First-principles data

AlN(0001), with three F for every four top Al atoms, surface F atom (bonded to Al; 0.1 Å below the adsorbate-free surface's top heavy atom; one of 2 alike) beside intact adsorbed CO, coverage 1.00 per nm² | r²SCAN+rVV10 (remark: the slab has an unscreened polarization field; a bond of the surface opens) | bond length F-Al 1.67 Å
adsorbate-free Al (111) facet, F atom (bonded to Al of the surface; one of 2 alike) of reacted hexafluorobutadiene (split into 2 × F (on Al) and C4F4 (on Al)), θ = 0.91 nm⁻² | r²SCAN+rVV10 (remark: other products may be lower) | bond length F-Al (to the surface) 1.67 Å | height above the adsorbate-free surface's top heavy atom 2.1 Å